DFT results

- Sr2AgSb (Fm-3m, no. 225): DFT-HSE06 calculated bandgap 0.3 eV
- Ti2NiZn5 (I4/mmm, no. 139): DFT-HSE06 near-Fermi-level density of states (DOS, window half-width ≈ 0.2 eV) 0.479 states/eV per atom